Nb5Si [Cmmm]; r2SCAN; elastic constant (C44): 72.4 GPa; elastic constant (C55): 93.2 GPa; elastic constant (C66): 11.0 GPa
In3La3Pd2Rh [P-62m]; r2SCAN; permittivity at 633 nm (ε1): -0.80; permittivity at 633 nm (ε2): 14
Br2Cl2W [C2/m]; HSE06; sizes of the largest moments within atomic spheres (W): 1.15 μB
CoF2I [C2/m]; r2SCAN+U+rVV10; formation energy: -1.59 eV per atom
BiCrGeO5 [P-1]; r2SCAN+U; electron mass (at 12° from [10−1]): 0.58 m_e; electron mass (at 21° from the normal to the bc plane): 0.68 m_e; electron mass (at 10° from b): 1.3 m_e
Ca2PdAu3 [Pmm2]; r2SCAN; wavelength (dip in reflectance): 500 nm; reflectance (dip in reflectance): 39 %
IrRh9Ti2 [P4/mmm]; r2SCAN; calculated band gap with spin-orbit coupling: 0.00 eV
Fr2LiAlAs2 [Ibam]; r2SCAN+rVV10 shifted to the HSE06 gap; refractive index at 589 nm (along a): 3.20; refractive index at 589 nm (along b): 3.04; refractive index at 589 nm (along c): 3.29